First-principles data

clean Ir(111) surface, band of the in-plane vibration of H bonded to three Ir (the lower in wavenumber of 2 such; one mode per cell) at the reacting site before the step F* + H* → HF (earlier: HF dissociates at a bond to H), in-plane cell area of 1.0 nm²
functional: DFT (PBEsol)
remark: not checked against measurements
surface-normal component of the infrared intensity per cell: 0.0 km/mol

gas-phase dissociation La(OH)(OiPr)2 → La(OH)(OiPr) + OiPr
functional: PBE0-D3(BJ)//ωB97X-D3(BJ)
remark: not checked against measurements
D_0: 4.50 eV

bare 4H-polytype SiC(11-20), C atom (in C2H5O; bonded to 3 H and C) of reacted EtOH (split into C2H5O (on Si) and H (on C)), θ = 0.93 nm⁻²
functional: HSE06 ΔSCF on r2SCAN+rVV10 geometries
remark: not checked against measurements; other products may be lower
C 1s binding energy shift referenced to gas-phase ethanol (C bonded to 3 H and C): -0.90 eV

cleavage of the In–N bond by HCl in water for the InCl2(H2O)-NHIn(OH)2(H2O) cluster model of InN, 3 additional explicit water molecules, 1 M preassociated etchant, incoming ligand binds to the metal first
functional: PBE0-D3(BJ)/SMD//B3LYP-D4
remark: this method missed its lab check; the change with temperature is unreliable; the metal has fewer neighbors than in many solids, so may react far more easily than its film; the metal may hold too few waters; ωB97M-V's barriers on metals are below measured ones; forms with a further bridge, which can be much lower, were left out
log10 of the per-bond transition state theory rate in s⁻¹ at 80 °C with 1 M preformed etchant complex: 3.8

β-gallium(III) oxide, S-for-O substitution, 3-coordinated O site (2 octahedral Ga neighbours), q = +2, off-center S
functional: DFT (PBEsol)
distance r(S–Ga) to the 3rd nearest of the Ga atoms adjacent to S or to its site before relaxation: 2.66 Å
S–Ga stretching force constant for the 3rd nearest Ga among the neighbors of S and of its initial site: 1.7 eV/Å²

decomposition of surface-bound H2O to surface-bound OH and H on Ru(0001) with 6.9 coadsorbed CH3 per nm², in-plane cell area 1.02 nm²
functional: RPBE//rev-vdW-DF2
remark: the reactant is unbound in this method, so this means little
Ea from the adsorbed reactant: 0.64 eV

aqueous complexation of [Cr(C6H4O2)(H2O)4]⁺ by C6H4O2²⁻ yielding [Cr(C6H4O2)2(H2O)2]⁻ + 2 H2O, ligand, in any protonation state: catecholate
functional: PBE0-D3(BJ)/SMD//B3LYP-D4 with no outer waters
remark: the same calculation in ωB97M-V/SMD missed its lab check; the method's mean absolute error on like measurements is 10.0 log units
binding constant expressed as log10 K at 25 °C: 31.0

near-interface V_Ga at SiO2/GaN(1-100), in GaN, 6.3 Å from interface 1, bonded to 4 N atoms
functional: HSE06 hybrid DFT
remark: one site in one model
total spin magnetic moment (q = -1): 2 μ_B
shortest N···N separation across the vacancy, charge state -1: 3.40 Å
largest Hirshfeld atomic magnetic moment, on N, in charge state -1: 0.74 μ_B

the aqueous cleavage of the Si-Si bond of Si(SiH3)F2-SiH3 (a cluster model of silicon) by OH⁻, 2 further explicit waters, etchant at 1 mol/L, associative path
functional: LC-ωPBE-D3(BJ)/SMD//B3LYP-D4
remark: this method missed its lab check; no saddle was found, so a constrained structure stands in for it; in ωB97M-V/SMD it lies below a neighboring minimum, so is no barrier from that side
activation free energy from the separated reactants to the first transition state (Si–O bond formation) at 25 °C: 36.6 kJ/mol

β-phase Si3N4(0001), clean and reconstructed, one impact of a neutral 35 eV Ar atom, normal incidence, aimed at a point 0.1 Å from the middle of the widest gap between the top atoms, trajectory passing 0.24 Å from N 1.7 Å below the top and 1.54 Å from Si 1.9 Å below the top, slab at 0 K, at peak force on the projectile
functional: r2SCAN meta-GGA
remark: not checked against measurements; one trajectory, not a mean
PE vs. resting slab + distant projectile: 12.70 eV

O interstitial in amorphous In-Ga-Zn-O (In:Ga:Zn = 2:1:1), at a site where it relaxes in charge state 0 to a peroxide ion, with O–In bonds of 2.25, 2.27 and 2.28 Å on one O and 2.15 and 2.59 Å on the other
functional: r2SCAN meta-GGA
remark: a learned potential made the glass; not checked against measurements, and a related check on crystals missed; a single hole may be bound too weakly; one site in one model; a lower form of another sort isn't counted
(-/2-) thermodynamic transition level above the valence band edge: 0.05 eV

gallium arsenide, Si-for-As substitution next to an O-for-As substitution, q = 0, point group Cs
functional: HSE06 at r2SCAN's lattice
mean O–Ga distance over 3 neighbors of the defect O atom in a 64-site cell with one k-point: 2.020 Å
mean Si–Ga distance over 4 neighbors of the defect Si atom in a 64-site cell with one k-point: 2.373 Å